{"compound": "Ni2VTe3", "space_group": "P21/m", "method": "r2SCAN+rVV10", "bulk modulus [GPa]": 34}
{"compound": "Ca2MnPd4As3", "space_group": "P-4m2", "method": "r²SCAN", "shortest Pd–As bond length [angstrom]": 2.42, "shortest Mn–Pd bond length [angstrom]": 2.59, "shortest Ca–As bond length [angstrom]": 3.14}
{"compound": "Ag₃CaIn₂", "space_group": "#194", "method": "r²SCAN", "free-carrier plasma frequency [eV]": 5.80, "root-mean-square Fermi velocity [×10⁵ m/s]": 8.49, "ρ·λ [×10⁻¹⁶ Ω m²]": 13.1, "lowest Drude plasma frequency [eV]": 5.49, "maximum plasma energy ħω_p [eV]": 5.96, "ρ × λ (best axis) [×10⁻¹⁶ Ω m²]": 12.6}
{"compound": "AlMo₂V", "space_group": "#131", "method": "r²SCAN", "⟨ε2^inter⟩ (800–2500 nm)": 60}
{"compound": "CoFe₃", "space_group": "#139", "method": "r²SCAN", "shortest Fe–Co bond length [angstrom]": 2.45, "Fe–Fe nearest-neighbor distance [angstrom]": 2.45}
{"compound": "Hf2Co2Zn3", "space_group": "C2/m", "method": "r²SCAN", "net magnetization [μB/atom]": 0.00}
{"compound": "SiH2ClF", "space_group": "Cmc21", "method": "r2SCAN + SOC", "r2SCAN band gap with spin-orbit coupling [eV]": 5.87}
{"compound": "Cd₂OS", "space_group": "#36", "method": "r²SCAN", "44 component of the elastic stiffness tensor in Voigt notation [GPa]": 21.0, "55 component of the elastic stiffness tensor in Voigt notation [GPa]": 19.7, "66 component of the elastic stiffness tensor in Voigt notation [GPa]": 5.2}